Computed values

1. NaLi4ReO6 in C2: SevenNet-0 (machine-learned potential) formation enthalpy -1.92 eV per atom
2. AlGa2Se2S, freestanding sheet: DFT-LDA formation enthalpy -0.67 eV per atom
3. HfZrTi2O8 in No. 1: MACE-MPA-0 (machine-learned potential) formation enthalpy -3.39 eV per atom
4. Li4H8O4IBr2Cl in No. 6: MACE-MPA-0 (machine-learned potential) formation enthalpy -1.40 eV per atom
5. SbBN2 in No. 160: MACE-MPA-0 (machine-learned potential) formation enthalpy 0.32 eV per atom
6. CdSn2Cl6 in No. 162: DFT-LDA formation enthalpy -1.14 eV per atom
7. SiGeO4 in C2221: GGA-PBE formation enthalpy -2.18 eV per atom
8. ordered InSb0.25P0.75 in No. 215: DFT-LDA formation enthalpy -0.14 eV per atom
9. NaLiTaNbS6 in No. 146: DFT-LDA (remark: doubtful: it includes the strain energy of another functional's geometry) formation enthalpy -1.12 eV per atom
10. Mg3SiO5 in No. 129: GGA-PBE formation enthalpy -2.76 eV per atom
11. HfZr2N3 in No. 59: MACE-MPA-0 (machine-learned potential) formation enthalpy -1.77 eV per atom
12. TiRu2GeO8 in No. 71: SevenNet-0 (machine-learned potential) formation enthalpy -1.61 eV per atom
13. wurtzite magnesia: DFT-LDA (remark: doubtful: it includes the strain energy of another functional's geometry) formation enthalpy -2.94 eV per atom [experimental value: MgO (Fm-3m): formation enthalpy = -601 kJ/mol (298 K)]
14. GaAlNP in No. 156: SCAN (remark: doubtful: it includes the strain energy of another functional's geometry) formation enthalpy -0.61 eV per atom
15. In6Te3Se2S in No. 156: PBEsol+D3(BJ) formation enthalpy -0.35 eV per atom
16. PbGe5 in No. 4: PET-OMat-S (machine-learned potential) formation enthalpy 0.20 eV per atom